Simulation summary

rev-vdW-DF2//r2SCAN+rVV10 predicts that tetrakis(dimethylamido)hafnium adsorbed on a full inhibitor layer of benzotriazole (bound by benzotriazole → C6H4N3* + ½ H2; 4.7 per nm²) on clean Cu(111) (lateral cell area: 1.48 nm²) (remark: not checked against measurements) has a molecular adsorption energy (negative if bound) of -0.59 eV.
LAK on r2SCAN geometries predicts that a Zn atom (bonded to 4 O; 3.66 Å from the defect) at interstitial H (charge -1; as H on metal; nearest metals In at 1.9 Å, In at 2.3 Å, Ga at 3.2 Å, In at 3.2 Å and In at 3.3 Å) in amorphous InGaZnO4 of low density (5.53 g/cm³) (remark: such values missed their lab check; a learned potential made the glass; usually not the lowest form at this charge) has a C_Q(⁶⁷Zn) of 14.1 MHz.
rev-vdW-DF2 predicts that an AbbA BccB-stacked parallel InSe bilayer (P_⊥ = 0.5 GPa, sites bottom → top, anions uppercase) (remark: not checked against measurements) has an electrostatic potential step Δφ across the slab (vacuum above minus below) of -10.9 mV, an interlayer shear mode of rigid layers of 14.7 cm^-1, an interlayer breathing mode of rigid layers of 26.3 cm^-1 and a V_top − V_bottom (mean electrostatic potential at each layer's atoms) of -11.5 mV.
transition-state theory on optB88-vdW//r2SCAN+rVV10 gives the reaction O-H* + HfCl4 → O-HfCl3* + HCl at a full inhibitor layer of (dimethylamino)trimethylsilane (bound by SiMe3(NMe2) + H* → SiC3H9* + C2H7N; 2.7 per nm²) on a-Al₂O₃ (7.2 OH/nm²) (1.11 nm² surface unit cell, gas-phase pressure of 10 Pa) (remark: not checked against measurements; one patch of a glass that a learned potential made; the slab has a lower form; with estimated vibrations) a log10(r_net / s⁻¹) per site at 150 °C, competing reactions neglected of 0.1, a log10(r_net / s⁻¹) per site at 250 °C, competing reactions neglected of -0.2 and a log10(r_net / s⁻¹) per site at 350 °C, competing reactions neglected of -0.4.
PBEsol on r2SCAN+rVV10 geometries predicts that a vacuum-separated Hf₀.₅Zr₀.₅O₂ (111) slab containing 5 cation planes and constructed from the non-centrosymmetric orthorhombic structure (space group Pca2_1) (polar axis: c, ordering: alternate Hf and Zr planes, adsorbate loading per face: 1 HCl per 45 Å²) (remark: not checked against measurements; includes the effect of the field from its faces' net charge) has a slab energy in excess of the bulk crystal and free HCl at 0 K, divided by the total area of both surfaces of 0.724 J m-2, an excess energy over the bulk monoclinic (P21/c) polymorph and free HCl molecules at 0 K of 260.2 meV per cation and a binding energy per adsorbed HCl relative to the pristine film (negative for favorable binding) of -1.775 eV.
r2SCAN+rVV10 gives the reaction Si-O + HF → Si-F + H-O of one molecule with one Si-O bond in Si₂N₂O with an amorphous structure (transition state of the attack on Si with 3 O and 1 N neighbours, at one 1.63 Å bond chosen for a low-lying TS, the departing O joined to 2 Si at 120° to the bond) (remark: a learned potential made the glass; the attacked bond doesn't fully break) an imaginary vibrational frequency with the remaining glass atoms frozen of 437 cm^-1, a separation between the Si under attack and the departing O of 1.73 Å, a distance of the molecule's fluorine atom from the attacked silicon atom of 2.07 Å, an internuclear distance r from the transferred H to the F of the attacking molecule of 1.08 Å and an interatomic distance between the departing O and the migrating H of 1.30 Å.
DFT-HSE06 gives Al-site Sn in yttrium aluminum garnet (Y₃Al₅O₁₂) (Wyckoff 16a site, 6-fold coordinated by O, mean neighbour distance 1.92 Å) (remark: the host's gap may be too narrow; this method missed its lab check) a (+/−) thermodynamic transition level above the valence band edge of 5.44 eV and a (+/−) thermodynamic transition level below the conduction band edge of 0.86 eV.
PW6B95-D3(BJ)//ωB97X-D3(BJ) gives the reactant adduct in the vapor-phase protolysis step RhCl(PF₃)₂ + HCOOH → Rh(HCOO)(PF₃)₂ + HCl (multiplicity: singlet) (remark: not checked against measurements) an enthalpy minus the summed enthalpies of the isolated reactants, all at 298 K of -120.8 kJ mol⁻¹.